We ran WC on monoclinic BaSrCa₄F₁₂ [No. 12] (remark: doubtful: it includes the strain energy of another functional's geometry) and found that its energy of mixing from BaCa2F6 and SrCa2F6 in the Immm structure is 2.032 meV/atom.